Computed values

## Ge₂SiN₄ [P2₁/m], under biaxial strain of +2% in the (001) plane
HSE06@PBE results
computed energy gap: 4.29 eV